Calculated properties

Bi2FeF8 (C2/m), ε_biax = +1.5% in the (001) plane; PET-OMat-S (machine-learned potential); energy relative to the unstrained cell: 2.346 meV/atom; mean in-plane stress, positive in tension: 1.639 GPa
Al2Sr2O5 (P4/mmm); hybrid DFT (HSE06); theoretical band gap: 3.23 eV